When CeMnRbSe3 (space group Cmcm, no. 63) is calculated with r2SCAN+rVV10, the occupation n_4p per Rb atom is 6.0, the barycentre of the filled part of the Rb 4p band referenced to the valence band edge E_v is -11.60 eV, the occupation n_5d per Ce atom is 1.8, the occupation n_4f per Ce atom is 1.2, the barycentre of the filled part of the Ce 4f band referenced to the valence band edge E_v is -0.23 eV and the occupation n_3d per Mn atom is 5.3.